MgO2H2(0001)/CuInS2(101) stack
functional: r2SCAN+rVV10
separation work: 0.202 J/m^2
shortest interfacial contact distance: 2.52 Å
interface dipole: -0.209 eV

HfSiO4(100)–Ag(111) interface
functional: r2SCAN+rVV10
remark: this method failed a lab check: a work of adhesion's change between two substrates
ideal work of separation (W_sep): 0.670 J/m^2
work of adhesion (capped at twice the metal surface energy): 0.670 J/m^2
wetting angle: 117 °